Computed values

[PBEsol on HSE06 geometries] α-quartz SiO2 (P3221), C on Si's site next to Ge on Si's site, charge +1, spin 1/2, about C1 symmetry, nucleus: Ge with 4 O at 1.71 to 1.82 Å, part of the defect, 4.14 Å from the atom with the most spin: ⁷³Ge quadrupolar coupling constant = -53.2 MHz, N↑ − N↓ in the atom's Voronoi cell = 0.000 electrons
[HSE06] α-quartz germania, B_Ge, charge +1, spin 1, about C1 symmetry, nucleus: Ge with 4 O at 1.73 to 1.81 Å, 3.35 Å from the atom with the most spin (remark: a lower, rearranged state exists): ⁷³Ge quadrupolar coupling constant = -37.1 MHz, nuclear quadrupole coupling asymmetry η = 0.52, N↑ − N↓ in the atom's Voronoi cell = -0.005 electrons, s-orbital spin population in the atom's PAW sphere = -0.003 electrons, integrated p spin density inside the atomic PAW sphere = -0.007 electrons, d-projected spin magnetization within the atom's PAW sphere = 0.003 electrons